{"compound": "TaNi9Ga2", "space_group": "P4/mmm", "method": "r2SCAN", "logarithmic volume derivative of the magnetic moment": 1.32, "bulk modulus B [GPa]": 216}
{"compound": "Sc6GeSi2S3", "space_group": "C2/m", "method": "r2SCAN", "reflectance at 450 nm [%]": 38, "reflectance at 550 nm [%]": 44, "reflectance at 633 nm [%]": 44, "reflectance at 650 nm [%]": 44}
{"compound": "F6IrPd", "space_group": "P-31c, No. 163", "method": "r2SCAN", "B/G": 2.28, "longitudinal speed of sound [km s⁻¹]": 3.51, "transverse wave speed c_T [km s⁻¹]": 1.84, "average acoustic velocity [km s⁻¹]": 2.06, "Debye temperature (Θ_D) [K]": 262, "lower limit of lattice thermal conductivity [W/m-K]": 0.73}
{"compound": "ordered Rb1.5Na0.5Se", "space_group": "Ibam, No. 72", "method": "r2SCAN+rVV10", "m_e* along a [m_e]": 0.28, "b-axis electron effective mass [m_e]": 0.30, "effective electron mass in the c direction [m_e]": 0.31}